Computed values

Within B3LYP-D4/C-PCM, the first transition state in the aqueous cleavage of the Si-Si bond of SiH3-SiH3 (a cluster model of silicon) by water (6 further explicit waters, in pure water, associative path; at this point: Si-O forms and 2 H transfers) is found to have a Si-Si distance (bond to the leaving group) of 2.346 Å, a magnitude of the imaginary frequency of 118 cm-1, a Si-O distance (forming bond) of 2.239 Å and an angle between the forming bond and the bond to the leaving group of 86 degrees.
Within B3LYP-D4/C-PCM, the second intermediate in the aqueous cleavage of the Si-Si bond of Si(OH)3-Si(OH)3 (a cluster model of silicon) by F⁻ (3 further explicit waters, etchant at 1 mol/L, associative path; at this point: with the bond broken and a new group on the center) is found to have a Si-Si distance (bond to the leaving group) of 4.724 Å, a Si-F distance (new bond) of 1.615 Å and an angle between the new bond and the bond to the leaving group of 154 degrees.
the first intermediate in the aqueous cleavage of the Si-Si bond of Si(OH)3-SiH(SiH3)2 (a cluster model of silicon) by water (3 further explicit waters, in pure water, associative path; at this point: adduct) was studied in B3LYP-D4/C-PCM, where its Si-Si distance (bond to the leaving group) equals 2.350 Å.
Within B3LYP-D4/C-PCM, the first transition state in the aqueous cleavage of the Si-Si bond of Si(OH)2-Si on an edge of a ten-atom cage cut from silicon and capped with H, as on a (100) face (a cluster model of silicon) by OH⁻ with N(CH3)4⁺ (3 further explicit waters, etchant at 1 mol/L, its parts already together, associative path; at this point: Si-O forms) is found to have a Si-Si distance (bond to the leaving group) of 2.363 Å, a magnitude of the imaginary frequency of 170 cm-1, a Si-O distance (forming bond) of 2.422 Å and an angle between the forming bond and the bond to the leaving group of 80 degrees.
the third transition state (TS3) in the aqueous cleavage of the Si-Si bond of Si(SiH3)3-SiH3, a cluster model of silicon, by NH2O⁻ (3 further explicit waters, etchant at 1 mol/L, associative path; at this point: H transfer) was studied in B3LYP-D4/C-PCM, where its Si-Si distance (bond to the leaving group) equals 4.465 Å and its magnitude of the imaginary frequency equals 1373 cm-1.
the intermediate in the aqueous cleavage of the Si-Si bond of SiH3-SiH3 (a cluster model of silicon) by HF2⁻ (no further explicit waters, etchant at 1 mol/L, associative path; at this point: adduct) was studied in B3LYP-D4/C-PCM, where its Si-Si distance (bond to the leaving group) equals 2.346 Å, its Si-F distance (new bond) equals 1.763 Å and its angle between the new bond and the bond to the leaving group equals 96 degrees.
the first intermediate in the aqueous cleavage of the Si-Si bond of SiF2-Si on an edge of a ten-atom cage cut from silicon and capped with H, as on a (100) face (a cluster model of silicon) by water (helped by NH3) (3 further explicit waters, etchant at 1 mol/L, associative path; at this point: adduct) was studied in B3LYP-D4/C-PCM, where its Si-Si distance (bond to the leaving group) equals 2.353 Å, its Si-O distance (new bond) equals 1.898 Å and its angle between the new bond and the bond to the leaving group equals 92 degrees.
the first intermediate in the aqueous cleavage of the Si-Si bond of SiH(OH)-SiH2 in the ring SiH(OH)(SiH2)5 (a cluster model of amorphous silicon) by OH⁻ (3 further explicit waters, etchant at 1 mol/L, associative path; at this point: adduct) was studied in B3LYP-D4/C-PCM, where its Si-Si distance (bond to the leaving group) equals 2.359 Å.